DFT results

When PtPd2NiGe2 in P-4m2 is calculated with AM05, the density of states within about 0.2 eV of the Fermi level is 0.203 states/eV per atom.

When HfZr2TiO8 in I-42m (-1% biaxial strain in the (001) plane) is calculated with r²SCAN, the energy relative to the unstrained cell is 3.656 meV/atom and the mean in-plane stress, positive in tension is -5.394 GPa.

We ran TM on MgZrIrIn in F-43m (under uniaxial strain of +3% in the [110] direction, other dimensions fixed) and found that its energy relative to the unstrained cell is 11.68 meV/atom and its uniaxial stress, positive in tension is 6.819 GPa.

We ran DFT-LDA on Hg3GeO4 in P1 and found that its electron effective mass is 0.60 m_e.